Simulation summary

When Ca4BiTe2Br in P2 is calculated with PET-OMat-S+D3(BJ) (machine-learned potential), the aggregate shear-wave velocity VS is 2.219 km s⁻¹ and the Debye temperature ΘD from the average sound velocity is 233.1 K.
We ran DFT (PBEsol) on Mg4CdBeS6 in P2/m and found that its aggregate shear-wave velocity VS is 2.980 km s⁻¹ and its Debye temperature ΘD from the average sound velocity is 387.4 K.